Task: estimate the r2SCAN with HSE06 band edges result for P on C's site in Y4C7 (P21/c) (site 2a at 0 0 0, in the growth that favours it most) (remark: Its formation energy is below zero at every Fermi level, so either the crystal takes up this defect in bulk, or a competing phase that would limit it isn't listed).
Answer: energy of formation for net charge +1 with the electron chemical potential at the VBM -0.47 eV and energy of formation for net charge 0 with the electron chemical potential at the VBM -0.17 eV